Computed values

RPBE gives Ta substituting for Ni at the Σ3 (111)[1-10] symmetric tilt grain boundary in CsCl-type NiAl (1.76 solute atoms per nm²) (remark: not checked against measurements) a minimum E_seg with respect to an equivalent bulk NiAl site (negative if bound) of -0.61 eV.